FeMn₃Pt₄ (space group #123) | HSE06 hybrid DFT (remark: not the ground state; doubtful: the cell isn't fully relaxed) | energy of formation -0.72 eV per atom
LiPtRhSc (space group #216) | DFT (PBEsol) | lowest optical phonon at the zone centre (negative if imaginary) 138.6 cm⁻¹
Co₂HfZn₂Zr (space group #38) | rMS-RPBEl (remark: doubtful: it includes the strain energy of another functional's geometry) | energy of formation -0.36 eV per atom
Ta3TiC2Ge2 (space group P3m1) | r²SCAN+SOC | volume 13.9 Å³ per atom